According to r2SCAN+rVV10 on rescaled rev-vdW-DF2 geometries, O occupying a subsurface interstitial site under the tetragonal MoSi2(110) surface with mixed Mo/Si termination (weakest-bound O at 5.6 atoms/nm² (3/cell), most stable subsurface site at depth ≤ 2.15 Å, others still adsorbed) (remark: the same calculation in rev-vdW-DF2 missed its lab check on pure metals; metastable, as a structure with another adatom moved lies lower) has an energy relative to O on the surface of 1.83 eV.